tetragonal Al$_3$Ni$_2$Cr in P4/mmm (ε$_{biax}$ = +2% in the (001) plane) was studied in r²SCAN (remark: not the ground state), where its average volume per atom equals 12.6 Å3/atom. Ti3Cr2C2N3 in R3m was studied in MACE-MPA-0 (machine-learned potential), where its average volume per atom equals 9.3 Å3/atom. Within r²SCAN, trigonal KCsSF$_6$ in P312 is found to have an average volume per atom of 21.5 Å3/atom. Ta5Pd2 in I4/mmm was studied in PBEsol, where its average volume per atom equals 16.8 Å3/atom.